When Ag3SiTe4 (space group No. 121) is calculated with r2SCAN+rVV10, the real part of the dielectric constant at a wavelength of 633 nm is 7.2 and the imaginary permittivity ε″ at 633 nm is 4.2. When AgZr4S8 (space group No. 166) is calculated with DFT-r2SCAN, the real part of the dielectric constant at a wavelength of 633 nm is 11 and the imaginary permittivity ε″ at 633 nm is 1.5. We ran DFT-r2SCAN on Ca5Cu2Cd (space group I4/mcm) and found that its real part of the dielectric constant at a wavelength of 633 nm is -11 and its imaginary permittivity ε″ at 633 nm is 8.1. When CuAgGa2 (space group No. 160) is calculated with DFT-r2SCAN, the real part of the dielectric constant at a wavelength of 633 nm is -22 and the imaginary permittivity ε″ at 633 nm is 18. When Pt3ZnB (space group No. 12) is calculated with DFT-r2SCAN, the real part of the dielectric constant at a wavelength of 633 nm is -3.4 and the imaginary permittivity ε″ at 633 nm is 19. When YMgZn (space group No. 189) is calculated with DFT-r2SCAN, the real part of the dielectric constant at a wavelength of 633 nm is -14 and the imaginary permittivity ε″ at 633 nm is 18. When W3Mo4Cr (space group No. 123) is calculated with DFT-r2SCAN, the real part of the dielectric constant at a wavelength of 633 nm is 3.4 and the imaginary permittivity ε″ at 633 nm is 29. When SrAuIn5 (space group No. 123) is calculated with DFT-r2SCAN, the real part of the dielectric constant at a wavelength of 633 nm is -19 and the imaginary permittivity ε″ at 633 nm is 21. When Ca2AuGe2Si (space group Fmmm) is calculated with DFT-r2SCAN, the real part of the dielectric constant at a wavelength of 633 nm is 14 and the imaginary permittivity ε″ at 633 nm is 14. When ZnGa5Al4 (space group No. 12) is calculated with DFT-r2SCAN, the real part of the dielectric constant at a wavelength of 633 nm is -37 and the imaginary permittivity ε″ at 633 nm is 36. We ran r2SCAN+U on quadruple perovskite Cu3CdFe4O12 and found that its real part of the dielectric constant at a wavelength of 633 nm is 4.4 and its imaginary permittivity ε″ at 633 nm is 6.4. When SrRh4In2Ge4 (space group No. 121) is calculated with DFT-r2SCAN, the real part of the dielectric constant at a wavelength of 633 nm is 15 and the imaginary permittivity ε″ at 633 nm is 26. We ran DFT-r2SCAN on Sc6Ge2P3Se (space group No. 12) and found that its real part of the dielectric constant at a wavelength of 633 nm is 4.8 and its imaginary permittivity ε″ at 633 nm is 13. We ran DFT-r2SCAN on YAu4Bi (space group No. 191) and found that its real part of the dielectric constant at a wavelength of 633 nm is -15 and its imaginary permittivity ε″ at 633 nm is 19. When ScPdSb (space group No. 186) is calculated with DFT-r2SCAN, the real part of the dielectric constant at a wavelength of 633 nm is 14 and the imaginary permittivity ε″ at 633 nm is 16. When NiPtZnAl (space group No. 216) is calculated with DFT-r2SCAN, the real part of the dielectric constant at a wavelength of 633 nm is -5.2 and the imaginary permittivity ε″ at 633 nm is 9.7.